Computed values

Crystal & Space group & Case & Method & Remark & Result \\
\hline
adsorbed iridium cluster of 4 atoms on clean TiC(100) & - & most stable three-dimensional or standing geometry & r2SCAN+rVV10 & - & minimum Ir-Ir interatomic distance in the cluster 2.45 Å; shortest distance to a surface C atom 1.90 Å; net Bader charge of the cluster -0.77 e; μ$_{spin}$(cluster), Hirshfeld 2.6 μB; cluster/support interaction energy with the isolated cluster kept at its adsorbed geometry (positive for attraction) 11.17 eV \\
the gas-phase oxidative addition Rh(CH2CHCH2)(CO) + HI → RhH(CH2CHCH2)I(CO) & - & - & ωB97X-D3(BJ) & - & Hirshfeld atomic charge on rhodium in reactant 1 0.19 e; reacting I-H bond distance in reactant 2 1.61 Å; Mayer bond order of the second reactant's reacting iodine–hydrogen bond 0.99; Hirshfeld charge on I in the second reactant -0.06 e \\
Co$_2$(CO)$_8$ adsorbate on the clean (111) surface of copper & - & molecular adsorption, coverage 1.14 nm⁻² & r2SCAN+rVV10 & at best metastable, as a reacted form is lower in r2SCAN+rVV10 & shortest Co_ads–Cu_surf bond distance 2.65 Å; shortest C_ads–Cu_surf bond distance 1.98 Å; largest adsorption-induced change in Co-C bond length 0.167 Å; maximum adsorption-induced Co–Co bond length change 0.165 Å; largest adsorption-induced change in C-O bond length 0.027 Å \\
Ce-substituted anatase TiO$_2$ (4 Ce on Ti sites per 8 formula units) & - & one quasirandom arrangement, vanishing stress tensor, sp. gr. P21, ideal anatase crystal axes labeled so that a ≤ b & PBEsol & not checked against measurements; the anatase cell is probably only metastable; the anatase cell is partly reconstructed & cell parameter a 4.099 Å; length of lattice vector b 4.099 Å; c-axis lattice constant 10.377 Å; unit-cell volume per formula unit (V/Z) 43.56 Å3; max. cell-angle deviation from 90° 1.3 degrees \\
zinc-blende AsB & - & $\mathrm{Fe_{i}}$ center & DD-RSH-CAM & a lower state may be missing; less sure for a partly filled d or f shell; a charge may not be stable; this method missed its lab check & (+2/+1) double donor level above the valence band 0.00 eV; (+2/+1) double donor level below the conduction band 1.79 eV \\
rhombohedral GaInO$_4$Zn & R3m, No. 160 & $\mathrm{Mg_{Ga}}$ center, optimal growth conditions for doping, Mg at -4.85 eV and Ga at -3.76 eV on a chemical-potential scale where the pure elements are 0 & r2SCAN with HSE06 band edges & not checked against measurements & formation energy in the +1 charge state with the Fermi level at the valence band maximum 1.55 eV; formation energy in the -1 charge state with the Fermi level at the valence band maximum 2.33 eV; E$_{form}$ (E$_F$ at midgap) 0.81 eV \\
Zn_Al defect 4.9 Å beneath the Al/Sc-terminated (111) surface of Al$_3$Sc & - & - & rev-vdW-DF2 & - & height h of Zn above the top atoms of the bare surface -4.92 Å; off-centre displacement of the zinc atom 0.01 Å; minimum Zn–Al interatomic distance 2.87 Å; minimum Zn–Sc interatomic distance 2.88 Å; Bader net atomic charge Q(Zn) -0.74 e; largest shift in a host atom's position 0.02 Å \\
elementary step MoOBr$_4$* + * → MoOBr$_3$* + Br* on tetragonal MoSi$_2$(112) with Si termination & - & - & rev-vdW-DF2 & this method puts whole depositions too far uphill; the surface itself rearranges & ΔE of reaction with adsorbates at infinite separation -1.45 eV \\
reactant-complex minimum on the gas-phase potential energy surface for the oxidative addition Co(CO)$_2$(NO) + SiH$_2$Cl$_2$ → CoH(SiHCl$_2$)(CO)$_2$(NO) & - & S = 0 & PW6B95-D3(BJ)//ωB97X-D3(BJ) & not checked against measurements; spin-contaminated & H(298 K) − ΣH(free reactants, 298 K) -40.9 kJ/mol \\
(101) surface of α-cristobalite SiO$_2$ with a single-silanol density of 4.9 nm⁻² & - & Ta atom (in C6H19N3OTa; bonded to 3 N and O, and to O of the surface) of the adsorbed product of the step O-Ta(NMe2)4* + H2O → O-Ta(NMe2)3(OH)* + HNMe2 (earlier: Ta(NMe2)5 binds at O-H and loses NMe2 as HNMe2), areal coverage of 0.61 per square nanometer & PBEsol ΔSCF on r2SCAN+rVV10 geometries & its lab check passed, but had no case like this; its calibration, in a metal, may not carry over; the product may have lower forms; less sure for a transition metal in a compound & Ta 4f7/2 XPS binding energy referred to the vacuum level of the surface before adsorption and calibrated to a single measured peak 30.23 eV \\
Hf$_{0.5}$Zr$_{0.5}$O$_2$ in the tetragonal P42/nmc structure with La replacing 12.5% of the cations, charge-balanced by vacancies on 3.12% of the O sites & - & epitaxially strained to the (111) plane of the polar phase at 0% biaxial strain, in its own lowest-energy orientation, single Hf$_{14}$Zr$_{14}$La$_4$O$_{62}$ SQS & r2SCAN+rVV10 & not checked against measurements; the tetragonal cell is distorted, and is tetragonal only on average & shortest lattice parameter of the pseudocubic cell 5.166 Å; second-longest pseudocubic lattice parameter 5.172 Å; longest pseudocubic lattice parameter 5.184 Å \\
gas-phase dissociation SiMe2(SiMe3)⁺ → SiMe(SiMe3) + CH3⁺ & - & - & ωB97M-V//ωB97X-D3(BJ) & not checked against measurements & ΔE$_{diss}$(0 K) 6.64 eV \\
interstitial F at the coincidence interface of Al-terminated θ-CuAl2(001) with TiN(001) & - & A = 0.72 nm² per solute, coincidence lattice of 1:4 surface meshes, azimuthal rotation 0°, TiN strained by 0.3% and 0.3% & PBEsol & not checked against measurements; an idealized interface, with no sites tried inside the TiN & most negative segregation energy from an interstitial site in bulk CuAl$_2$ (negative if segregation is favoured) -0.82 eV \\
fluorinated α-Al$_2$O$_3$(0001) with 15.3 F/nm² & - & reaction Al* + 3 F* + 2 NMe3(g) → Al vacancy + AlF3(NMe3)2(g) at a top Al atom (originally bonded to 3 O and 3 F), simulation cell with a 1.37 nm² cross-section parallel to the surface & r2SCAN+rVV10 & not checked against measurements & total reaction energy per atom removed 1.64 eV \\
gas-phase dissociative electron attachment e⁻ + BH2Me → BH2⁻ + CH3 & - & - & r2SCAN-D4//ωB97X-D3(BJ) & not checked against measurements; a ground state's spin is unsure & minimum energy thermochemically required for the reaction at 0 K 3.72 eV \\
polar orthorhombic (Pca21) ZrO2 with Ce on 9.38% of the cation sites & - & stress-free, one quasi-random Zr29Ce3O64 cell, uniform polarization reversal with the polar and spacer layers swapping roles & r2SCAN & not checked against measurements & switching barrier E$_b$ 25.7 meV per formula unit; E$_{reversed}$ − E$_{initial}$ (dopants fixed in place) 0.0 meV per formula unit; switched charge density along c divided by two (P$_s$) 46.9 μC/cm² \\
a-Ta$_2$O$_5$ with an OH site density of 4.7 sites/nm² & - & HfCl4 adsorbed on a full inhibitor layer of acetic acid (bound by AcOH + OH* → C2H3O2* + H2O; 3.9 per nm²), less one molecule per cell,, A = 1.27 nm², P = 10 Pa & transition-state theory on optB88-vdW//r2SCAN+rVV10 & not checked against measurements; one patch of a glass that a learned potential made; the slab has a lower form; with estimated vibrations & base-10 logarithm of the equilibrium fractional coverage of the intact adsorbate at 250 °C, without reactions 0.0 \\
Si(111), with one H on each top Si atom, then modified (added HCl: 2.6 per nm²) & - & recoil ejection of Cl from the surface, kick along the outward normal to the Cl atom, which has 1 Cl-Si bond to the surface and is outermost, 1.15 nm² cell at 0 K, one trajectory after a recoil of 3.997 eV & r2SCAN molecular dynamics & - & net potential-energy increase ΔE$_p$ after 281.07 fs 3.30 eV \\
SiOC(CH$_3$)(CHC(CH$_3$)(O))* → acac* + Si* on the Mo(321) surface & - & acac: acetylacetonate & rev-vdW-DF2 & this method missed its lab check & barrier height from the adsorbed reactant to the transition state 0.01 eV \\
the gas-phase reaction MgCp2(NH2Me) → MgCp2 + MeNH2 & - & - & a collision-limit estimate on ωB97M-V//PBE0-D3(BJ) & not checked against measurements; at the collision or kT/h limit & maximum possible log10 k∞ at 300 °C, k∞ in s⁻¹ 13.1 \\
the reaction H2O* → OH* + H* on Ru(0001) precovered with 1.9 (EtCp) per nm² & - & 1.59 nm² cell & RPBE//rev-vdW-DF2 & any barrier to entering the layer is left out & E$_a$,app (from the gas-phase reactant) 0.88 eV \\
h-BN & - & $\mathrm{V_{B}}$–$\mathrm{H_{i}}$ pair, at the measured lattice, charge -2, C1 symmetry, local vibrational mode: the only one, mainly a stretch of N-H & r2SCAN & the structure may be metastable in r2SCAN; rough, as the stretch pulls hard on its neighbours & vibrational frequency in the harmonic approximation 2727 cm-1; ω$_{harm}$ (defect H → D) 2014 cm-1; mode wavenumber in the harmonic approximation (one N 1.06 Å from the defect's H labelled as ¹⁵N rather than ¹⁴N) 2720 cm-1 \\
2×1-reconstructed Si$_{0.5}$Ge$_{0.5}$(100) surface, one F per dimer atom & - & etch step (*Ge)2(*SiF)GeF + F2(g) → (*Ge)(*SiF)GeF2 + *GeF (F2 breaking the Ge-Ge back bond), simulation cell with a 1.22 nm² cross-section parallel to the surface & r2SCAN+rVV10 & not checked against measurements; one random arrangement of the alloy & binding energy of the reactant on the surface before reaction (negative if bound) -0.24 eV; reaction energy from the separated reactants to the product -5.85 eV \\
wurtzite GaN with Mg on 16.7% of the cation sites and Si on 16.7% of the cation sites & - & (0001) film at +2% biaxial strain, one quasi-random Ga32Mg8Si8N48 cell & LDA & not checked against measurements & stiffened longitudinal acoustic velocity along c 8.10 km s⁻¹ \\